First-principles data

3C-SiC [F-43m, #216], Ag replacing Si, 3C polytype, charge +1, spin 1, about C3v symmetry, nucleus: C with 3 Si at 1.88 Å and 1 Ag at 2.13 Å, 3.45 Å from the atom with the most spin by HSE06 → isotropic ¹³C hyperfine coupling a -1.40 MHz, axial ¹³C hyperfine coupling b (A∥ = a + 2b) -3.91 MHz, net spin on the atom (in its Voronoi cell) -0.046 electrons, net s spin on the atom (in its PAW sphere) -0.001 electrons, net p spin on the atom (in its PAW sphere) -0.024 electrons